{"formula": "CrF8In2", "sg": "No. 12", "xc": "HSE06", "calculated energy gap [eV]": 1.7}
{"formula": "Ba2BiNa2Sb", "sg": "No. 187", "xc": "HSE06", "calculated energy gap [eV]": 0.7}
{"formula": "MnRhZn6", "sg": "Fm-3m", "xc": "r²SCAN", "calculated energy gap [eV]": 0.0}
{"formula": "Na2O8PdS2", "sg": "No. 2", "xc": "HSE06", "calculated energy gap [eV]": 3.8}